DFT results

Zr<sub>2</sub>S (P6<sub>3</sub>/mmc), +1.5% axial strain in the [0001] direction
functional: PET-OMAD-S (machine-learned potential)
cell volume per atom: 19.8 Å³ per atom

In<sub>2</sub>SnTe<sub>4</sub>S (P1)
functional: DFT-PBEsol
electron band mass: 0.12 m_e

LaYTa2O8 (P2), -2.4% biaxial strain in the (001) plane
functional: r²SCAN+D3(BJ)
orientationally averaged electronic relative permittivity ε<sub>r</sub>,∞: 4.369
directionally averaged long-wavelength refractive index: 2.090

Ta<sub>2</sub>ZrMoP<sub>4</sub> (P3m1)
functional: DFT-PBEsol
remark: without LO-TO splitting
highest Γ-point phonon frequency: 413 1/cm

Ba<sub>3</sub>SiSeS<sub>3</sub>O (R3m)
functional: DFT (r2SCAN)
computed band gap: 3.19 eV

HfRu<sub>2</sub>Si<sub>2</sub> (I4/mmm)
functional: DFT (r2SCAN)
density ρ: 9.464 g/cm³
average nearest-neighbor distance ⟨d<sub>NN</sub>⟩: 2.484 Å
cell parameter a: 4.068 Å
c: 9.261 Å
Ru-site bond length averaged over the 4 nearest neighbours: 2.336 Å

Mg3SnSe4 (I-42m)
functional: PET-OMAD-S (machine-learned potential)
remark: without LO-TO splitting
highest Γ-point phonon frequency: 283 1/cm

Ca<sub>6</sub>Se<sub>3</sub>TeS<sub>2</sub> (C2/m)
functional: DFT (r2SCAN)
remark: doubtful
electron band mass: 0.40 m_e